formula; symmetry; case; method; remark; result
Co(CO)2(NO)_ads on cobalt (0001); -; -; optB88-vdW//rev-vdW-DF2; "the same calculation in rev-vdW-DF2 missed its lab check; some starts fell apart, so it may be short-lived"; formation energy (against Co(s), CH4(g), H2O(g), NH3(g) and H2(g)) 4.42 eV
Cl on O's site in amorphous In-Ga-Zn oxide (In:Ga:Zn = 4:1:1); -; at an O site originally bonded to Ga at 2.00 Å, Zn at 2.07 Å, In at 2.27 Å, In at 2.30 Å, Fermi level at the conduction band minimum, against ½Cl2 and ½O2; r²SCAN; "a learned potential made the glass; not checked against measurements; one site in one model; includes a lasting rearrangement of the glass"; formation energy (charge +1) 0.85 eV
cubic NiAl (nickel monoaluminide); Pm-3m; under (110)[1-11] shear, all other stress components relaxed; RPBE; not checked against measurements; engineering shear strain at the peak stress 35 %
cubic Sc2O3; Ia-3; interstitial Cr; DD-RSH-CAM; "a lower state may be missing; less sure for a partly filled d or f shell; the host's gap may be too wide; this method missed its lab check"; "transition level above valence band (+3/+2) 4.15 eV; transition level below conduction band (+3/+2) 3.12 eV; transition level above valence band (+2/+1) 5.48 eV; transition level below conduction band (+2/+1) 1.80 eV; transition level above valence band (+1/0) 6.53 eV; transition level below conduction band (+1/0) 0.75 eV"
clean Al(111) surface after uptake of 7.3 Cl atoms/nm²; -; reaction HCl(g) → Cl(surface) + 1/2 H2(g), in-plane supercell area: 0.83 nm2; rev-vdW-DF2//r²SCAN+rVV10; "r2SCAN+rVV10 missed its lab check; a rebuilt layer, which a real surface needn't reach"; mean reaction energy (from zero up to this coverage) -1.35 eV
a-HfO2 (6.7 OH/nm²); -; "surface O atom (bonded to Hf, and to Mo of the adsorbate; level with the adsorbate-free surface's top heavy atom) beside the adsorbed product of the step O-H* + MoO2Cl2 → O-MoO2Cl* + HCl, areal coverage of 0.84 per square nanometer"; PBEsol ΔSCF on r²SCAN+rVV10 geometries; "its lab check passed, but had no case like this; one small patch, and a learned potential made the glass; the product may have lower forms"; "core-level O 1s binding energy (from the vacuum level of the adsorbate-free surface, calibrated to one measured line) 535.62 eV; core-level O 1s binding-energy shift (relative to the substrate's own line) 1.11 eV"
monoclinic InGaZnO4 (indium gallium zinc oxide); P2/m; interstitial H atom paired with an O interstitial, ordered-cation model, N↑ − N↓ equivalent to 0 μB at q = +1 and 1 μB at q = 0, q = +1 not in its lowest-energy configuration but a metastable one; HISS; "a lower electronic state was found; one charge is never the lowest (negative U); one vibration describes it poorly; such barriers missed their lab check, and real ones can be far lower"; classical capture barrier from the configuration-coordinate curves (hole capture at charge 0) 0.34 eV
zinc-blende gallium monoarsenide; -; substitutional O on the As site paired with an interstitial H atom, charge 0, atom: As with 4 Ga at 2.43 to 2.44 Å, 3.3 Å from the defect; r²SCAN ΔSCF; "such values missed their lab check; one k-point can split like atoms by about 0.3 eV"; "core-level As 3d binding-energy shift (relative to the perfect crystal) -0.12 eV; initial-state part of the As 3d shift (relative to the perfect crystal) -0.15 eV; final-state (screening) part of the As 3d shift (relative to the perfect crystal) 0.03 eV"
Si0.5Ge0.5(100)-(2×1), with one H on each dimer atom; -; etch step (*Si)2(*SiH)GeH + Cl2(g) → (*Si)2GeHCl + *SiHCl (Cl2 breaking the Ge-Si dimer bond), at a site where one Ge atom starts bonded to H at 1.54, Si at 2.40, Si at 2.41, Si at 2.44 Å, 1.22 nm² cell; r²SCAN+rVV10; one random arrangement of the alloy; "zero-point correction to the activation barrier (from the adsorbed state) 0.00 eV; zero-point correction to the transition-state energy (relative to the separated reactants) 0.00 eV; zero-point correction to the adsorption energy before reaction 0.01 eV; zero-point correction to the reaction energy (from the separated reactants to the product) 0.05 eV"
native copper oxide modeled as Cu2O(100) with 5.6 bridging OH nm⁻²; -; "reaction C3H9OSi* + H2 → C3H10OSi + H* at a full inhibitor layer of (dimethylamino)trimethylsilane (bound by SiMe3(NMe2) + H* → SiC3H9* + C2H7N; 2.8 per nm²), 1.43 nm² slab cell, gas phase at 10 Pa"; transition-state theory on rev-vdW-DF2//r²SCAN+rVV10; "r2SCAN+rVV10 missed its lab check on layers' densities and losses; a higher saddle may lie on the way"; "log10 of the reverse rate constant in s⁻¹ (250 °C) 11.3; log10 of the reaction probability per collision (250 °C) -10.9"
Sc3NiSi3; C2/m; r2SCAN structure, axes b < a < c; HSE; -; product ρλ of resistivity and mean free path (constant mean free path, from the conductivity's mean over directions) 24.9 ×10⁻¹⁶ Ω m²
Al(C2H5)Cl2 adsorbed on the Al/Rh-terminated RhAl(110) surface; -; -; rev-vdW-DF2; this method missed its lab check; "adsorption energy (negative if bound) -1.94 eV; formation energy (against Al(s), CH4(g), HCl(g) and H2(g)) -2.69 eV"